Computed values

Crystal  Symmetry  Method  Result
Pd<sub>2</sub>VF<sub>7</sub>  P4<sub>2</sub>/mnm  r2SCAN+U  calculated smallest valence-to-conduction band separation at the same k-point 0.47 eV
AlF (aluminium monofluoride)  P3  r2SCAN  crystallographic density D<sub>x</sub> 2.93 g/cm^3; energy above the lowest-energy combination of other phases 55 meV per atom; atomization energy per atom 4.76 eV/atom; total density of states (TDOS) at E<sub>F</sub> 0.12 per eV per atom
ScNbMn4  R3m  r2SCAN+rVV10  largest local moment 3.03 μ_B; saturation magnetization 0.54 T; unsigned degree of spin polarisation at E<sub>F</sub> 41 %
CsBiMoSe5  P1  r2SCAN  atomic volume 33 Å³ per atom